Calculated properties

When NbVO5 [P4/nmm, #129] is calculated with DFT-PBEsol, the V/N is 13 Å3/atom. We ran DFT-PBEsol on BaAl2HfO6 [I-42m, #121] and found that its formation enthalpy is -3.0 eV atom⁻¹. We ran PBEsol+D3(BJ) on MgLi2PbS4 [I-42m, #121] and found that its calculated band-gap energy is 1.2 eV. When ordered ZnSiP0.5SbAs0.5 [C2, #5] (under biaxial strain of +4.5% in the (001) plane, other dimensions fixed) is calculated with DFT-r2SCAN, the calculated min. direct gap is 0.373 eV. We ran PET-OMat-S (machine-learned potential) on VMoNi12In2 [I4/mmm] and found that its elastic stiffness constant C44 is 96.23 GPa, its VRH Poisson's ratio is 0.307, its polycrystalline longitudinal sound velocity is 5.588 km s⁻¹, its S-wave velocity of the polycrystalline material is 2.947 km s⁻¹ and its Debye temperature Θ_D from the average sound velocity is 425.9 K. When In2GaSbAs4 [I-42m, #121] (constrained to the In2GaAlAs4 lattice) is calculated with DFT-r2SCAN, the density of electronic states g(E) within roughly 0.2 eV on either side of the Fermi level is 0.234 states/eV per atom. We ran HSE06+D3(BJ) on VNb2Pt2S10 [P-3m1, #164] and found that its calculated band-gap energy is 0.0 eV. When AgCu3Sn3 [I4mm, #107] is calculated with HSE12s, the V/N is 19 Å3/atom. When Co2B [I4/mcm, #140] is calculated with PET-OMat-S (machine-learned potential), the formation enthalpy is -0.3 eV atom⁻¹. When LiFeBr2I2 [C2, #5] ((001)-plane biaxial strain: -1.5%) is calculated with HSEsol, the magnetic moment per atom is 0.0 μB per atom. We ran MACE-MPA-0 (machine-learned potential) on MnZn2InN [P4/mmm, #123] and found that its formation enthalpy is 0.1 eV atom⁻¹. When CaHOBr [P63mc, #186] is calculated with MACE-MPA-0 (machine-learned potential), the elastic stiffness constant C44 is 13.39 GPa, the VRH Poisson's ratio is 0.322, the polycrystalline longitudinal sound velocity is 4.651 km s⁻¹, the S-wave velocity of the polycrystalline material is 2.384 km s⁻¹ and the Debye temperature Θ_D from the average sound velocity is 304.8 K. When Sr2CaAsPO8 [R3m, #160] is calculated with mBEEF (remark: doubtful: it includes the strain energy of another functional's geometry), the formation enthalpy is -2.9 eV atom⁻¹. When ordered Mg0.5Cd0.5MnTe2 [R3m, #160] is calculated with DFT-HSE06 (remark: not the ground state), the formation enthalpy is -0.8 eV atom⁻¹. When BaSrHf2O6 [R3m] is calculated with BEEF-vdW (remark: doubtful), the average electron effective mass is 0.51 m₀. We ran DFT-HSE06 on SbIn3S4Te2 [Cm] (-1.6% uniaxial strain along [001]) and found that its calculated min. direct gap is 2.301 eV.